When a free-standing (111) slab of polar orthorhombic (Pca21) ZrO2 with 6 cation layers (polar axis c, with 1 × (OH⁻ added on the positive face and H⁺ added on the negative face) per 46 Å² cell) is calculated with r²SCAN on r²SCAN+rVV10 geometries (remark: not checked against measurements), the surface energy per unit area (mean of both faces, relative to the crystal and free H2O at 0 K) is 0.96 J m-2, the energy above the monoclinic bulk (space group P21/c), with H2O referenced to the free molecule at 0 K is 279.4 meV per cation, the parent bulk phase energy with the monoclinic (P21/c) bulk set to zero is 50.0 meV per cation and the reaction energy relative to the bare film per pair of charges added to the surfaces, with uptake of H2O (negative if favorable) is -2.350 eV.
When the N_O-S_O complex in monoclinic HfO2 (charge 0, spin 1/2, on the O site with 4 Hf at a mean 2.20 Å and the O site with 3 Hf at a mean 2.08 Å, about C1 symmetry, nucleus: O with 4 Hf at 2.14 to 2.30 Å, 5.36 Å from the atom with the most spin) is calculated with r²SCAN on HSE06 geometries (remark: this charge is never the stable one; in a test radical the isotropic part was over 25% off the all-electron value), the isotropic ¹⁷O HFCC is -7.50 MHz and the electron–nuclear dipolar coupling constant T for ¹⁷O (A∥ = A_iso + 2T) is -2.31 MHz.
When vacancy-mediated migration of Re in orthorhombic ZrSi2 in #63 (on Zr's site, paired with a vacancy of Zr, axes c < a < b) is calculated with DFT-r2SCAN (remark: not checked against measurements), the impurity–vacancy binding energy (positive if attractive) is 0.41 eV.
When asymmetric-dimer Si0.5Ge0.5(100)-p(2×2) dosed from the pristine state to 4.9 adsorbed H per nm² (1.23 nm² cell) is calculated with rev-vdW-DF2//r²SCAN+rVV10 (remark: one random arrangement of the alloy; r2SCAN+rVV10 missed its lab check on level shifts), the vacuum potential energy step change from the unmodified surface, relative to the deep-slab potential is -0.13 eV.
We ran rev-vdW-DF2//r²SCAN+rVV10 on the reaction InI3* → In vacancy + InI3(g) at a top In atom (originally bonded to 3 O and 3 F) on fluorinated bixbyite In2O3(111), with 3.4 F per nm² (1.78 nm² cell) (remark: not checked against measurements; a state may be metastable) and found that its E_des(etch product) is 4.07 eV.
We ran self-consistent HSE06 on r²SCAN+rVV10 geometries on a shorted capacitor of polar (Pca21) ZrO2 (001) between N-ended MoN(0001) electrodes (8 cation planes thick, NiAs-type MoN strained to fit the film, abrupt single-domain model, polarization counted from cubic fluorite) (remark: not checked against measurements; the electrode is strained by up to 7.6%; an electrode reconstructed; a hybrid is unreliable in the metal) and found that its electric field in the film perpendicular to the interfaces (positive in the polarisation direction) is 11.9 MV/cm.
We ran rev-vdW-DF2 on the band of the antisymmetric C-H stretch of CH3 bonded to Ga (4 modes per cell) at the reacting site after the step Ga(CH3)3(g) → Ga(CH3)2* + CH3* (at two bonded surface atoms (bare Si and bare Si)) on otherwise H-terminated Si(110) (1.3 nm² cell) (remark: not checked against measurements; the product may have lower forms) and found that its infrared intensity per cell for polarization perpendicular to the surface is 9.3 km/mol.
We ran G0W0@ωB97X-D3(BJ)//ωB97X-D3(BJ) on gaseous Ge(OH)(acac) (name: (acetylacetonato)(hydroxo)germanium) and found that its ionisation energy of occupied level 13, counted from the highest, degenerate levels grouped is 16.8 eV, its ionisation energy of occupied level 14, counted from the highest, degenerate levels grouped is 17.0 eV, its ionisation energy of occupied level 15, counted from the highest, degenerate levels grouped is 19.3 eV and its ionisation energy of occupied level 16, counted from the highest, degenerate levels grouped is 19.7 eV.
We ran DFT-r2SCAN on the C_O-N_O complex in alpha-Al2O3 in #167 (charge +1, C1 symmetry, local vibrational mode: the only one, mainly a stretch of N-C) (remark: the ground state's spin is unsure) and found that its fraction of the mode's kinetic energy localized on the defect's C atom is 0.57, its fraction of the mode's kinetic energy localized on the defect's N atom is 0.42 and its angle of the mode eigenvector to the crystallographic c axis at the defect's carbon atom is 36 °.
We ran one-shot HSE06 on r²SCAN+rVV10 orbitals and geometries on a vacuum-separated ZrO2 (-111) slab containing 6 cation layers and constructed from the monoclinic structure (space group P21/c) (bare, doped with 1 Zn for Zr and 1 O vacancy per 44 Å² cell, dopants in the outermost cation layer) (remark: not checked against measurements) and found that its E_sol (wurtzite ZnO consumed, monoclinic ZrO2 released) is 0.331 eV per Zn.
We ran DFT-r2SCAN on tetragonal SiO2 in #136 (rutile-type structure, in tension along [100], other stresses relaxed) (remark: this method missed its lab check; in r2SCAN an instability sets in before the peak) and found that its tensile σ_ideal (first true-stress peak) is 36.0 GPa and its theoretical strength as a fraction of the modulus of elasticity E is 0.106.
We ran LDA on r²SCAN+rVV10 geometries on an MFM capacitor at 0 V (ferroelectric: Pca21 Hf0.5Zr0.5O2 (111), both electrodes: Pt (111)) (6 cation planes thick, ordered alloy, fcc Pt strained to fit the film, abrupt single-domain model, polarization counted from cubic fluorite, with Si in place of all the outermost cations at its top interface, polarized toward the top interface) (remark: not checked against measurements; an electrode reconstructed; rough, as the potential in the film isn't linear; an electrode reconstructed in the reference capacitor) and found that its n-type Schottky barrier shift at the top interface with respect to the stoichiometric case is -0.56 eV.